Calculated properties

Formula, Case, Functional, Remark, "E_B(Mo 3d5/2) (E_F = 0, calibrated to one experimental line) [eV]", Mo 3d5/2 core-level shift with respect to the substrate line [eV]
pristine Mo(110), "surface Mo atom (bonded to H and 10 Mo; level with the adsorbate-free surface's top heavy atom; one of 2 alike) beside the adsorbed product of the step AlHMe2 → AlMe2* + H*, coverage 0.89 per nm²", RPBE ΔSCF on r2SCAN+rVV10 geometries, "its lab check passed, but had no case like this; the product may have lower forms", 227.71, -0.19